## Rh$_{2}$Pt in I4/mmm, (1 0 0) surface, 4.1 Å slab
r²SCAN results
mean distance to the nearest neighbour: 2.550 Å
distance between the film's outermost nuclei: 2.843 Å
shortest distance between two atoms: 2.399 Å

## MgAg2Cu in I-4m2, (100) surface, 7.9 Å film
HSE06 results
density of states within about 0.2 eV of the Fermi level: 0.267 states/eV per atom

## Fr$_{2}$Se, (110) slab, ≈15 Å thick, Fr → Rb substitution at the outermost Fr sites
HSE06 results
computed smallest direct gap: 2.120 eV

## Sc$_{2}$InGaO$_{6}$ in R$\bar{3}$
WC results
electron effective mass: 0.46 electron masses

## MgPd$_{5}$Al$_{4}$ in P4/mmm, (1 1 0) surface, 4.3 Å slab
PBEsol results
work function: 4.6 eV

## NaMg$_{2}$InSe$_{4}$ in I$\bar{4}$2m, (1 0 0) surface, 12.5 Å slab
HISS results
computed smallest direct gap: 2.520 eV

## Y$_{4}$Au$_{3}$Zn in P4/mmm
LDA results
remark: doubtful: it includes the strain energy of another functional's geometry
formation energy: -0.7 eV per atom

## ZrNbFeCo$_{3}$ in R3m
mBEEF results
remark: doubtful: it includes the strain energy of another functional's geometry
formation energy: -0.2 eV per atom

## YCr$_{2}$O$_{6}$ in P$\bar{3}$1m, (10$\bar{1}$1) surface, 12.7 Å slab
r²SCAN results
magnetic moment: 0.3 μB per atom

## La$_{2}$MnZnN in P4/mmm, neutral vacancy on the Zn sublattice (V$_\text{Zn}$), supercell of 30 atoms
r2SCAN+rVV10 results
density of states within about 0.4 eV of the Fermi level: 0.607 states/eV per atom
net spin moment of the cell: 0.000 μB
largest spin moment on one atom: 3.134 μB

## SrMnNiAs$_{2}$ in I$\bar{4}$m2
PBEsol results
remark: without LO-TO splitting
highest zone-center phonon: 274 cm⁻¹

## TaNb2VN4 in P3m1
optPBE-vdW results
density of states within about 0.2 eV of the Fermi level: 0.130 states/eV per atom